Computed values

Compound, Case, Functional, Quadrupole coupling eQVzz/h of ⁶⁹Ga [MHz], Net spin on the atom (in its Voronoi cell) [electrons]
gallium nitride, "Li–Mn complex (Li_Ga–Mn_Ga), charge 0, spin 1, about Cs symmetry, nucleus: Ga with 4 N at 1.92 to 2.03 Å, 3.19 Å from the atom with the most spin, mean of 2 alike", DD-PBE0 on HSE06 geometries, 23.5, 0.008